Simulation summary

When a (010)-oriented surface of Zr6FeCo5 intermetallic (Cmmm, no. 65) (13.3 Å film) is calculated with HSE06, the calculated band gap is 0.0 eV. When a (10-10)-oriented surface of lithium yttrium copper phosphide (LiYCu2P2) (P-3m1, no. 164) (3.4 Å film) is calculated with r²SCAN, the calculated band gap is 0.0 eV. When KTlLiRhF6 (F-43m, no. 216) is calculated with GW (G₀W₀@PBE), the calculated band gap is 4.9 eV. When strontium platinum hydride (SrPtH4) (Immm, no. 71) is calculated with PBEsol, the calculated band gap is 1.3 eV. When a slab model of the (11-20) surface of PdAgSn2 intermetallic (about 10 Å thick, with Ga for the outermost Sn) is calculated with HSE06, the calculated band gap is 0.0 eV. When In4AlP2As3 (Cm, no. 8) is calculated with HSE06, the calculated band gap is 1.1 eV. When a slab model of the (001) surface of calcium chromium oxide (CaCrO3) (about 8 Å thick) is calculated with MVS (remark: not the ground state), the calculated band gap is 0.0 eV. We ran HSE06 on LaScIn (P4/nmm) and found that its calculated band gap is 0.0 eV.